First-principles data

Compound, System, Theory, Remark, Result
the reaction Ru(EtCp)(dmpd)* → Ru(dmpd)* + (EtCp)* on Ru(10-15) precovered with 11.8 H per nm², "1.69 nm² cell, dmpd: 2,4-dimethylpentadienyl", optB88-vdW//rev-vdW-DF2, "the same calculation in rev-vdW-DF2 missed its lab check on clean surfaces' barriers; the barrier may be far too high, as the path may not begin at the reactant's lowest pose; DFT didn't follow the whole path", activation barrier from the adsorbed reactant 1.70 eV; energy of the transition state relative to the gas-phase reactant -1.07 eV
"surface reaction AlH2(CH3)_ads → AlH(CH3)_ads + H_ads on RuAl(110), Al/Ru termination", -, r2SCAN+rVV10//rev-vdW-DF2, the same calculation in rev-vdW-DF2 missed its lab check; a bond is so stretched that an adsorbate may be little more than its pieces; the slab's lower magnetic state isn't used, activation barrier from the adsorbed reactant 0.03 eV
the reaction CHCHCHCHCH* → CHCHCCHCH* + H* on Rh(100), -, RPBE//rev-vdW-DF2, -, activation barrier from the adsorbed reactant 0.18 eV
"*MoO2I2 → *MoOI2 + *O on CO*-precovered Mo(110), 10.7 CO* nm⁻²", surface cell area 1.12 nm², optB88-vdW//rev-vdW-DF2, "the same calculation in rev-vdW-DF2 missed its lab check on clean surfaces' barriers; the layer rearranges into a higher form than its reference, and a lower one may exist; the saddle has no imaginary mode on a rigid slab", activation barrier from the adsorbed reactant 0.74 eV
"SiH2Cl2(ads) → SiH2Cl(ads) + Cl(ads) on CoSi2(111) (Si termination, Co precoverage 5.4 nm⁻²)", surface cell area 1.12 nm², rev-vdW-DF2, "this method missed its lab check on clean surfaces' barriers; an adsorbed state may be short-lived; it may split as it lands; the barrier may be far too high, as the path may not begin at the reactant's lowest pose; the program warned about an electronic state", activation barrier from the adsorbed reactant 1.84 eV
the reaction CH* → C* + H* on Al-terminated Al3Ti(110) precovered with 10.7 C per nm², 1.4 nm² cell, RPBE//rev-vdW-DF2, the surface itself rearranges; the layer rearranges into a lower form than its reference; an adsorbed state may be short-lived; the layer has a lower arrangement that the search missed; counts from the reactant's rearranged layer; may include a further rebuilding of the surface, activation barrier from the adsorbed reactant 1.39 eV
reaction Ni(acac)* → Ni* + acac* on Si-terminated NiSi2(111), acac: acetylacetonate, optB88-vdW//rev-vdW-DF2, the same calculation in rev-vdW-DF2 missed its lab check, activation barrier from the adsorbed reactant 0.24 eV
*CH3CH(CH3)NCHCH3 → *CH3CH(CH3)NCCH3 + *H on NiAl(100) (Al-terminated), -, r2SCAN+rVV10//rev-vdW-DF2, the same calculation in rev-vdW-DF2 missed its lab check, activation barrier from the adsorbed reactant 0.49 eV; energy of the transition state relative to the gas-phase reactant -2.11 eV
*CH3N(CH3)CH2CH2NCH2 → *CH3N(CH3)CH2CH2NCH + *H on Ni2Al3(10-11) (Al-terminated), -, RPBE//rev-vdW-DF2, -, activation barrier from the adsorbed reactant 0.72 eV; energy of the transition state relative to the gas-phase reactant -1.00 eV
dissociation of adsorbed HCHO into adsorbed HCO and adsorbed H on the Si-terminated (021) surface of ZrSi2 (c < a < b setting), -, r2SCAN+rVV10//rev-vdW-DF2, the same calculation in rev-vdW-DF2 missed its lab check, activation barrier from the adsorbed reactant 1.26 eV; energy of the transition state relative to the gas-phase reactant -0.79 eV
reaction Ti(N(CH3)2)3(Cp)* → Ti(N(CH3)2)2(Cp)* + N(CH3)2* on Si-terminated TiSi(210) (axes b < c < a), -, optB88-vdW//rev-vdW-DF2, the same calculation in rev-vdW-DF2 missed its lab check, activation barrier from the adsorbed reactant 0.63 eV; energy of the transition state relative to the gas-phase reactant -0.71 eV
reaction CH2NC* → CH2* + CN* on Si/Ti-terminated C54-TiSi2(131) (axes a < b < c), -, RPBE//rev-vdW-DF2, -, activation barrier from the adsorbed reactant 1.20 eV
reaction Cu(P(CH3)3)(Cp)* → Cu(cyclo[CCHCHCHCH])(P(CH3)3)* + H* on Al-terminated θ-CuAl2(001) precovered with 21.9 Cu per nm², surface cell area 1.83 nm², optB88-vdW//rev-vdW-DF2, "the same calculation in rev-vdW-DF2 missed its lab check on clean surfaces' barriers; an adsorbate's ring lies on the surface, and has nearly left its metal; it may split as it lands; the layer has a lower arrangement that the search missed; the surface itself rearranges; the layer is metastable", activation barrier from the adsorbed reactant 1.42 eV
the reaction N2O* → NO* + N* on Ir(111) precovered with 2.9 CH2CHCH2 per nm², 1.03 nm² cell, RPBE//rev-vdW-DF2, "the barrier may be far too high, as the path may not begin at the reactant's lowest pose; the reactant is unbound in this method, so this means little", activation barrier from the adsorbed reactant 0.87 eV
reaction AlCpCl2* → AlCl2* + (Cp)* on Al-terminated D023-ZrAl3(110), -, rev-vdW-DF2, this method missed its lab check, activation barrier from the adsorbed reactant 0.35 eV; energy of the transition state relative to the gas-phase reactant -2.00 eV
reaction SiH3N(CH3)2* → N(CH3)2* + SiH3* on Si-terminated tetragonal WSi2(112) precovered with 4.0 N(CH3)2 per nm², surface cell area 1.24 nm², r2SCAN+rVV10//rev-vdW-DF2, "the same calculation in rev-vdW-DF2 missed its lab check on clean surfaces' barriers; only an estimate, as no saddle converged", activation barrier from the adsorbed reactant 1.54 eV; energy of the transition state relative to the gas-phase reactant 1.13 eV
decomposition of SiH2I2* to SiHI2* + H* on Co/Si-terminated CoSi(100) preloaded with 1.9 (Cp)/nm², surface cell area 1.56 nm², RPBE//rev-vdW-DF2, it may split as it lands, activation barrier from the adsorbed reactant 0.40 eV
"SiF4(ads) → SiF3(ads) + F(ads) on TaSi2(10-12) (Si termination, Cl precoverage 3.9 nm⁻²)", surface cell area 1.53 nm², rev-vdW-DF2, this method missed its lab check on clean surfaces' barriers, "activation barrier from the adsorbed reactant 0.55 eV; reverse activation barrier from the separately adsorbed products 0.95 eV; energy of the transition state relative to the gas-phase reactant 0.28 eV; energy of the transition state less that on the clean surface, both relative to the gas -0.14 eV"
the reaction SiH2F2* → SiH2F* + F* on Ni/Si-terminated NiSi(010) (axes b < a < c), -, optB88-vdW//rev-vdW-DF2, the same calculation in rev-vdW-DF2 missed its lab check, activation barrier from the adsorbed reactant 0.79 eV; energy of the transition state relative to the gas-phase reactant 0.07 eV
Al(CH3)2Cl* → Al(CH3)2* + Cl* on Al/Sc-terminated Al3Sc(111) with 2.5 acac per nm², "2.03 nm² cell, acac: acetylacetonate", rev-vdW-DF2, "this method missed its lab check on clean surfaces' barriers; the barrier may be too high, as the path starts above the reactants' lowest state", activation barrier from the adsorbed reactant 0.75 eV; energy of the transition state relative to the gas-phase reactant -0.59 eV
reaction SiH3CH3* → CH3* + SiH3* on Ni-terminated δ-Ni2Si(100) (axes b < a < c) precovered with 13.4 Si per nm², surface cell area 1.05 nm², r2SCAN+rVV10//rev-vdW-DF2, the same calculation in rev-vdW-DF2 missed its lab check on clean surfaces' barriers; the surface itself rearranges, activation barrier from the adsorbed reactant 1.30 eV; reverse activation barrier from the separately adsorbed products 3.15 eV; energy of the transition state relative to the gas-phase reactant 0.91 eV
the reaction Ta(CH3)(NH)Cl* → Ta(NH)Cl* + CH3* on N-terminated ε-TaN(10-11), -, optB88-vdW//rev-vdW-DF2, the same calculation in rev-vdW-DF2 missed its lab check, activation barrier from the adsorbed reactant 0.84 eV
CCCC(CF)O(ads) → CCCC(C)O(ads) + F(ads) on Al/Cu-terminated η2-CuAl(001) in the b < c < a axis setting, -, rev-vdW-DF2, this method missed its lab check; the surface itself rearranges, activation barrier from the adsorbed reactant 0.39 eV
reaction Co(acac)2* → Co(CH3C(O)CHC(CH2)O)(acac)* + H* on Al/Co-terminated CoAl(110), acac: acetylacetonate, RPBE//rev-vdW-DF2, "the program warned about an electronic state; the reactant is unbound in this method, so this means little", activation barrier from the adsorbed reactant 0.63 eV